First-principles data

## an O vacancy near the interface of SiO2 on 4H-SiC(1-100), 1.2 Å into the amorphous SiO2 from interface 2, at a site bonded to 2 Si
HSE results
remark: one site in one model; a metastable level; this method missed its lab check
defect level (+2/+1) above EV of 4H-SiC: 0.22 eV
EC − ε(+2/+1) of 4H-SiC: 2.91 eV
Fermi level above the amorphous SiO2 VBM at which charge states +2 and +1 have equal formation energy: 2.69 eV
CTL (+2/+1) depth below the a-SiO2 CBM: 4.78 eV
defect level (+1/0) above EV of 4H-SiC: 0.07 eV
EC − ε(+1/0) of 4H-SiC: 3.07 eV